LiTaTeO6 (space group Imma) (on the lattice of LiBiTeO6) was studied in HSE06@PBE, where its calculated band gap equals 3.82 eV. Within DFT (PBEsol), InO3Sc (space group R3c, rhombohedral) (on the lattice of ScBiO3) is found to have a calculated band gap of 2.19 eV.